Simulation summary

HSE06+D3 run on Zr3Hf2S7Se3 (Cm, #8), two-dimensional crystal, 2-layer finished: conduction band minimum below the vacuum level = 5.01 eV
DFT (PBEsol) run on TaLa6O12 (R-3, #148), neutral H interstitial (H_i), periodic cell with 38 atoms finished: D(E) averaged from about 0.4 eV below to about 0.4 eV above EF = 0.689 states/eV per atom
r2SCAN meta-GGA run on Sn2InY2 (P4/mbm, #127), (100) slab, slab thickness = 3.9 Å finished: work function = 4.59 eV
DFT (PBEsol) run on Sc4IrCu2In (R-3m) finished: volume = 17.8 Å³ per atom
PET-OMat-S (machine-learned potential) run on L12 Pt3Mn, Pb-on-Mn substitution (Pb_Mn), 1 of 8 replaced finished: substitutional energy = 1.44 eV
HSE06 hybrid DFT run on SnSi10C (Pm, #6) finished: calculated energy separation between the highest filled and lowest empty states = 0.025 eV
PET-OMat-S (machine-learned potential) run on Ga2NiSc (Cmcm, #63), (010) slab, slab thickness = 4.7 Å finished: surface energy γ = 1.20 J/m²
r2SCAN+D3(BJ) run on Zr3TiTe12 (Cm) finished: volume = 28.9 Å³ per atom
BEEF-vdW run on Hg3Zn5S5Se3 (P3m1), I substituting for Se (next to 4 Hg), 1 in 9 (remark: doubtful: it includes the strain energy of another functional's geometry) finished: substitutional energy = 0.25 eV
HSE06 hybrid DFT run on B2 MoW (Pm-3m, #221), neutral Mo antisite on the W site (Mo_W), 32-atom supercell, Mo-rich conditions (remark: doubtful: it includes the strain energy of another functional's geometry) finished: E_form = 0.03 eV
DFT (PBEsol) run on Y3NO3 (R-3m, #166), neutral Y vacancy (V_Y) (next to 2 N and 4 O), 28 atoms per supercell, pure elements as reference finished: E_form = 9.80 eV
MACE-MPA-0 (machine-learned potential) run on PtNbGe (Pnma, #62), (010) slab, slab thickness = 7.9 Å finished: surface energy γ = 1.77 J/m²
PET-OMat-S (machine-learned potential) run on Cd2ZnTe3 (P1), Se substituting for Te (site 6 of 6), 1 in 12 finished: substitutional energy = -0.31 eV
HSE06 hybrid DFT run on CaSrSi (F-43m, #216), (110) slab, slab thickness = 10.4 Å finished: avg. NN distance rNN = 3.089 Å, separation of the film's two opposite outermost atomic planes = 8.130 Å, shortest interatomic distance d_min = 2.989 Å
HISS run on Ga5HfMg2 (I4/mmm, #139), (100) slab, slab thickness = 10.0 Å finished: work function = 4.00 eV
DFT-LDA run on Sr3SeS2 (P-3m1, #164) finished: calculated band gap = 2.14 eV